Simulation summary

* molybdenum diarsenide (space group Cmc21), -2% biaxial strain in the (001) plane: r2SCAN maximum distance from As to its first-shell neighbors 2.588 Å, lattice strain perpendicular to the (001) planes 1.542 %
* As5 Bi2 Ga6 In1 (space group Imm2), +0.75% biaxial strain in the (001) plane: r2SCAN maximum distance from As to its first-shell neighbors 2.632 Å, lattice strain perpendicular to the (001) planes -0.692 %